{"formula": "Zr3AlC2 MAX phase", "sg": "P63/mmc", "case": "La substituting for Zr (6-fold site), 1 in 24", "xc": "PET-OMAD-S (machine-learned potential)", "substitution energy E_sub [eV]": 4.64}
{"formula": "Mg2Ni3B", "sg": "R-3m, rhombohedral", "case": "Au_{Ni}, 1 in 12", "xc": "HSE06", "substitution energy E_sub [eV]": 0.23}
{"formula": "triclinic NbS3", "case": "Pb_{Nb} (site 1 of 2), 1 in 8", "xc": "LDA", "remark": "doubtful: it includes the strain energy of another functional's geometry", "substitution energy E_sub [eV]": 3.63}
{"formula": "Ni9Zn2Sb", "sg": "P4/mmm", "case": "Pb substituting for Sb, 1 in 4", "xc": "r²SCAN", "substitution energy E_sub [eV]": 1.32}
{"formula": "Pd6S", "sg": "P-31c, trigonal", "case": "Sn_{Pd}, 1 in 36", "xc": "PET-OMat-S (machine-learned potential)", "substitution energy E_sub [eV]": -0.93}
{"formula": "WFePt2", "sg": "P4/mmm, tetragonal", "case": "Hf_{W}, 1 in 8", "xc": "MACE-MPA-0 (machine-learned potential)", "substitution energy E_sub [eV]": -1.54}
{"formula": "CaAu2Ge2", "sg": "I4/mmm, tetragonal", "case": "As_{Ge}, 1 in 10", "xc": "HSE06", "substitution energy E_sub [eV]": -0.14}
{"formula": "Zr2GaN", "sg": "P6_3/mmc, hexagonal", "case": "Pb_{Zr}, 1 in 16", "xc": "r²SCAN+SOC", "substitution energy E_sub [eV]": 3.73}
{"formula": "La5Pb3C", "sg": "P6_3/mcm, hexagonal", "case": "N_{C}, 1 in 4", "xc": "MACE-MPA-0 (machine-learned potential)", "substitution energy E_sub [eV]": -2.63}
{"formula": "Nb2TiSiC4", "sg": "P3m1, trigonal", "case": "Bi_{Nb} (site 2 of 2), 1 in 8", "xc": "HSE06", "remark": "doubtful: it includes the strain energy of another functional's geometry", "substitution energy E_sub [eV]": 4.38}
{"formula": "Sr2TaRuO6", "sg": "Fm-3m, cubic", "case": "Nb_{Ta}, 1 in 4", "xc": "PET-OMat-S (machine-learned potential)", "substitution energy E_sub [eV]": 1.00}
{"formula": "Sr2CuO3", "sg": "Immm, orthorhombic", "case": "Se_{O} (next to 2 Cu), 1 in 15", "xc": "GGA-PBEsol", "substitution energy E_sub [eV]": 3.89}
{"formula": "KAgF6", "sg": "R-3m, rhombohedral", "case": "Au_{Ag}, 1 in 4", "xc": "LDA", "remark": "doubtful: it includes the strain energy of another functional's geometry", "substitution energy E_sub [eV]": -1.12}
{"formula": "Sr2CaNi7B2", "sg": "C2/m, monoclinic", "case": "Cu_{Ni} (6-fold site), 1 in 21", "xc": "r²SCAN", "substitution energy E_sub [eV]": -0.01}
{"formula": "Ta2GaC MAX phase", "case": "Co_{Ta}, 1 in 16", "xc": "r²SCAN+rVV10", "substitution energy E_sub [eV]": 2.29}
{"formula": "LiO8", "sg": "P-1, triclinic", "case": "Na_{Li}, 1 in 4", "xc": "HSE06+D3(BJ)", "remark": "doubtful: the cells may differ in a second way, such as a distortion that only some of them made, so their differences needn't come from the stated change", "substitution energy E_sub [eV]": 0.22}